Calculated properties

Calculations on PbBiFeTiO6 (Pc) with r2SCAN+U yield a calculated energy band gap of 2.38 eV.
Calculations on CdCN2 (cadmium carbodiimide) (P6_3/mmc) with DFT-HSE06 yield a calculated energy band gap of 3.40 eV.
With r2SCAN+rVV10, we obtain for In2SeS2 (R-3m) a calculated energy band gap of 0.65 eV.
Calculations on InMoS3 (P312) with DFT-HSE06 yield a calculated energy band gap of 1.26 eV.
Calculations on TiTaRu2 (Fm-3m) with DFT-PBEsol yield a calculated energy band gap of 0.00 eV.
With DFT-r2SCAN, we obtain for Li2AgIn2AlTe6 (I-42d) a calculated energy band gap of 1.68 eV.
With HSEsol, we obtain for MgBe4Te5 (P21) a calculated energy band gap of 2.96 eV.
Calculations on Li5Ag4Sb3 (P3m1) with DFT-r2SCAN yield a calculated energy band gap of 0.00 eV.